crystal & symmetry & theory & result \\
\hline
Co2Cu2Al & I4/mmm & DFT (PBEsol) & energy of formation -0.1 eV/atom \\
monoclinic Hf$_3$ZrSi$_8$ & Cm, no. 8 & DFT (r2SCAN) & bulk modulus 133 GPa \\